Simulation summary

TiGd2O5 in C2/c, (310)-oriented surface / HSE06, as a correction to r2SCAN (remark: the crystal distorts in a learned potential) / HSE06 electron affinity 2.10 eV / HSE06-calculated ionization energy (IE) 6.74 eV
Sr3ONF in P2_1/m, (001)-oriented surface / HSE06, as a correction to r2SCAN / HSE06 electron affinity 0.20 eV / HSE06 E_vac − E_VBM at the most stable surface 2.93 eV
ScGaO3 in Pna21, (010) surface / HSE06, as a correction to r2SCAN (remark: a learned potential puts a cut that couldn't be used 0.30 J/m² lower) / HSE06 electron affinity 3.37 eV / HSE06-calculated ionization energy (IE) 8.74 eV
ZnErTlS3 in R-3m, (0001)-oriented surface / HSE06, as a correction to r2SCAN+rVV10 (remark: 4f levels left out) / HSE06 electron affinity 2.21 eV
LiKO in Pnma, (001)-oriented surface / HSE06, as a correction to r2SCAN / HSE06 electron affinity -1.32 eV / HSE06 E_vac − E_VBM at the most stable surface 2.79 eV
Hf2ThO6 in P2_1/c, (21-1)-oriented surface / HSE06, as a correction to r2SCAN / HSE06 electron affinity 2.12 eV / HSE06-calculated ionization energy (IE) 7.87 eV
SrGe4O9 in P321, (10-10)-oriented surface / HSE06, as a correction to r2SCAN (remark: a learned potential puts a cut that couldn't be used 0.25 J/m² lower) / HSE06 electron affinity 3.95 eV / HSE06-calculated ionization energy (IE) 9.17 eV
thulium hafnate (Tm2Hf2O7) in P1, (1-10)-oriented surface / HSE06, as a correction to r2SCAN (remark: a learned potential puts a cut that couldn't be used 0.25 J/m² lower; 4f levels left out) / HSE06 electron affinity 0.54 eV / HSE06-calculated ionization energy (IE) 6.57 eV